Simulation summary

With r²SCAN, we obtain for ScZr2In (I4/mmm) a bulk modulus of 87 GPa.
Calculations on C12H10N2S2 (No. 4) with r²SCAN+rVV10 yield a bulk over shear modulus of 2.10, a longitudinal sound speed of 3.54 km/s, a transverse sound speed of 1.91 km/s, a mean sound speed of 2.13 km/s, a Debye temperature of 288 K and a minimum lattice thermal conductivity of 0.84 W/(m K).
With r²SCAN+U, we obtain for FeAu2ScO6 (No. 15) an electrons per atom (filled shells, O 2p) of 5.0 and a band centre from the valence band top (filled shells, O 2p) of -3.27 eV.
Calculations on CsTlFe2Cl8 (No. 12) with r²SCAN+U+rVV10 shifted to the HSE06 gap yield an onset of direct absorption at 1 per μm of 3.42 eV, a theoretical onset above band gap of 0.07 eV, an onset of direct absorption at 10 per μm of 3.56 eV, a direct absorption at 589 nm of 0.00 per μm and an efficiency of an ideal solar cell 0.5 μm thick by direct absorption of 1.6 %.
Calculations on Y6Ni2Pt (Immm) with r²SCAN yield a states at the Fermi level per eV per atom of its element (Y 4d) of 0.78, a states at the Fermi level per eV per atom of its element (Ni 3d) of 0.26 and a states at the Fermi level per eV per atom of its element (Pt 5d) of 0.13.
Calculations on IrPdSi (No. 62) with r²SCAN yield a mean Bader charge (Ir) of -1.39 e, a mean Bader charge (Pd) of -0.12 e and a mean Bader charge (Si) of 1.51 e.
Calculations on KPrTe2 (No. 166) with r²SCAN+rVV10 shifted to the HSE06 gap (remark: 4f levels left out) yield a theoretical onset above band gap of 0.78 eV, an onset of direct absorption at 10 per μm of 2.79 eV, a direct absorption at 589 nm of 0.00 per μm and an efficiency of an ideal solar cell 0.5 μm thick by direct absorption of 6.2 %.
With r²SCAN, we obtain for VFe3Ir12 (No. 123) a mean Bader charge (V) of 1.42 e, a mean Bader charge (Fe) of 0.91 e and a mean Bader charge (Ir) of -0.35 e.
With r²SCAN, we obtain for SrEuTl2 (P4/mmm) a nearest neighbours (Eu–Tl) of 3.41 Å and a nearest neighbours (Sr–Tl) of 3.54 Å.
Calculations on NbPd2Te3 (No. 11) with HSE06 yield a theoretical band gap with spin-orbit coupling of 0.00 eV.
With HSE06, we obtain for LuYO2(O2) (No. 8) a theoretical band gap of 5.85 eV.
Calculations on CsAu3S2 (No. 164) with r²SCAN + spin-orbit coupling yield a valence spin splitting of 0.00 meV, a valence spin splitting coefficient α of 0.00 eV Å, a conduction spin splitting of 0.00 meV and a conduction spin splitting coefficient α of 0.00 eV Å.